Simulation summary

Crystal, Case, Functional, Remark, Result
"rearranged form of amorphous HfO2 with F, then modified (O replaced by 2 F: 5.0 per nm²)", "recoil ejection of HfF5 from the surface, kick along the outward normal to the group HfF5 as a whole with ligands that it shared with its neighbours, which has 2 Hf-F and 4 F-Hf bonds to the surface and whose Hf lies 1.82 Å below the highest atom, 1.19 nm² cell at 0 K, one trajectory after a recoil of 7.741 eV, the departing fragment being the kicked atoms with any ligands that hung on them, less any that have broken away", r2SCAN molecular dynamics, "may be off, as the trajectory didn't conserve energy well; a learned potential made the glass", force pulling the departing fragment back (at 23.04 fs) 5.95 eV/Å; force pulling the departing fragment back (at 53.04 fs) 2.77 eV/Å; force pulling the departing fragment back (at 89.04 fs) 2.43 eV/Å; force pulling the departing fragment back (at 140.04 fs) 1.55 eV/Å; force pulling the departing fragment back (at 212.04 fs) -0.36 eV/Å; force pulling the departing fragment back (at 314.03 fs) -0.82 eV/Å
"initially bare Ge(100), with buckled dimers (p(2×2)), then modified (added O: 0.8 per nm²)", "recoil ejection of Ge from the surface, kick along the outward normal to the Ge atom, which has 2 Ge-Ge and 1 Ge-O bonds to the surface and lies 0.07 Å below the highest atom, 1.28 nm² cell at 0 K, one trajectory after a recoil of 6.258 eV, the departing fragment being the kicked atoms with any ligands that hung on them, less any that have broken away", r2SCAN molecular dynamics, -, force pulling the departing fragment back (at 14.26 fs) 2.46 eV/Å; force pulling the departing fragment back (at 26.61 fs) 3.32 eV/Å; force pulling the departing fragment back (at 43.88 fs) 2.93 eV/Å; force pulling the departing fragment back (at 67.88 fs) 1.59 eV/Å; force pulling the departing fragment back (at 94.88 fs) 0.81 eV/Å; force pulling the departing fragment back (at 127.88 fs) 0.67 eV/Å
a-InGaZnO4 with OH (reconstructed) + 3.4 HCl nm⁻², "recoil ejection of ZnCl from the surface, one trajectory at 0 K in a 1.16 nm² cell, ZnCl recoiling as a unit along the outward normal with 5.227 eV, with 2 Zn-O bonds to the surface and Zn 1.08 Å under the highest atom, departing fragment: kicked atoms with clinging ligands, less any broken away", r2SCAN molecular dynamics, "may be off, as the trajectory didn't conserve energy well; a learned potential made the glass", force pulling the departing fragment back (at 227.8 fs) 0.31 eV/Å
m-ZrO2(-111) fluorinated to 18.0 F atoms/nm², "recoil ejection of ZrF from the surface, 15.45 eV kick of the ZrF group as a whole away from the surface along its normal, attached through 3 Zr-O and 4 Zr-F bonds, Zr 1.80 Å below the topmost atom, 1.33 nm² cell at 0 K, one trajectory, fragment = kicked atoms with any co-departing ligands, minus dropped ones", r2SCAN molecular dynamics, -, force pulling the departing fragment back (at 98.34 fs) 1.92 eV/Å; force pulling the departing fragment back (at 119.46 fs) -0.20 eV/Å; force pulling the departing fragment back (at 143.12 fs) 1.55 eV/Å; force pulling the departing fragment back (at 166.72 fs) 0.46 eV/Å; force pulling the departing fragment back (at 194.8 fs) 0.08 eV/Å
surface obtained by adding 7.3 H atoms per nm² to bare Al(111), "recoil ejection of AlH from the surface, kick along the outward normal to the group AlH as a whole, which has 2 Al-Al and 3 Al-H bonds to the surface and whose Al lies 1.58 Å below the highest atom, 0.83 nm² cell at 0 K, one trajectory after a recoil of 3.967 eV, the departing fragment being the kicked atoms with any ligands that hung on them, less any that have broken away", r2SCAN molecular dynamics, the fragment may still share charge with the slab where its flight was stopped, force pulling the departing fragment back (at 10.15 fs) 2.11 eV/Å; force pulling the departing fragment back (at 21.87 fs) 2.91 eV/Å; force pulling the departing fragment back (at 37.5 fs) -0.37 eV/Å; force pulling the departing fragment back (at 55.28 fs) -0.13 eV/Å; force pulling the departing fragment back (at 72.87 fs) 1.11 eV/Å
β-Si3N4(0001) with 6.0 Cl and 6.0 NH per nm², "recoil ejection of SiCl from the surface, kick along the outward normal to the group SiCl as a whole, which has 3 Si-N bonds to the surface and whose Si lies 1.80 Å below the highest atom, 1.50 nm² cell at 0 K, one trajectory after a recoil of 33.22 eV, the departing fragment being the kicked atoms with any ligands that hung on them, less any that have broken away", r2SCAN molecular dynamics, -, force pulling the departing fragment back (at 43.42 fs) 3.12 eV/Å; force pulling the departing fragment back (at 50.99 fs) 2.68 eV/Å; force pulling the departing fragment back (at 58.83 fs) 1.61 eV/Å; force pulling the departing fragment back (at 101.38 fs) 0.50 eV/Å; force pulling the departing fragment back (at 119.38 fs) 0.20 eV/Å
"hydroxylated anatase TiO2(001), with 4.7 terminal OH per nm²", "recoil ejection of Ti(OH) from the surface, one trajectory at 0 K in a 1.28 nm² cell, Ti(OH) recoiling as a unit along the outward normal with 16.73 eV, with 4 Ti-O bonds to the surface and Ti 2.25 Å under the highest atom, departing fragment: kicked atoms with clinging ligands, less any broken away", r2SCAN molecular dynamics, -, force pulling the departing fragment back (at 7.63 fs) 4.82 eV/Å; force pulling the departing fragment back (at 15.18 fs) 6.25 eV/Å; force pulling the departing fragment back (at 24.36 fs) 7.05 eV/Å; force pulling the departing fragment back (at 34.78 fs) 6.39 eV/Å; force pulling the departing fragment back (at 48.9 fs) 3.35 eV/Å; force pulling the departing fragment back (at 67.44 fs) 1.71 eV/Å
surface obtained by adding 6.1 H atoms per nm² to bare Cu(111), "recoil ejection of Cu from the surface, kick along the outward normal to the Cu atom, which has 9 Cu-Cu and 2 Cu-H bonds to the surface and lies 0.94 Å below the highest atom, 0.66 nm² cell at 0 K, one trajectory after a recoil of 5.279 eV, the departing fragment being the kicked atoms with any ligands that hung on them, less any that have broken away", r2SCAN molecular dynamics, -, force pulling the departing fragment back (at 134.28 fs) -1.20 eV/Å; force pulling the departing fragment back (at 181.59 fs) 1.07 eV/Å
Si(110) with an on-top H monolayer (one per top Si) plus an additional 4.8 HCl per nm², "recoil ejection of Cl from the surface, kick along the outward normal to the Cl atom, which has 1 Cl-Si bond to the surface and is outermost, 1.25 nm² cell at 0 K, one trajectory after a recoil of 4.766 eV, the departing fragment being the kicked atoms with any ligands that hung on them, less any that have broken away", r2SCAN molecular dynamics, -, force pulling the departing fragment back (at 10.27 fs) 2.21 eV/Å; force pulling the departing fragment back (at 22.5 fs) 2.60 eV/Å; force pulling the departing fragment back (at 37.9 fs) 2.57 eV/Å; force pulling the departing fragment back (at 62.1 fs) 2.79 eV/Å; force pulling the departing fragment back (at 106.1 fs) 1.69 eV/Å; force pulling the departing fragment back (at 178.22 fs) 0.91 eV/Å
"α-cristobalite SiO2(101) with 4.9 single silanols per nm², then modified (added HF: 3.7 per nm²)", "recoil ejection of HF from the surface, kick along the outward normal to the group HF as a whole, which has no covalent bonds to the surface and whose F lies 0.45 Å below the highest atom, 1.63 nm² cell at 0 K, one trajectory after a recoil of 1.359 eV, the departing fragment being the kicked atoms with any ligands that hung on them, less any that have broken away", r2SCAN molecular dynamics, "may be off, as the trajectory didn't conserve energy well", force pulling the departing fragment back (at 130.3 fs) 0.17 eV/Å; force pulling the departing fragment back (at 164.8 fs) 0.10 eV/Å; force pulling the departing fragment back (at 205.3 fs) 0.30 eV/Å; force pulling the departing fragment back (at 328.3 fs) -0.16 eV/Å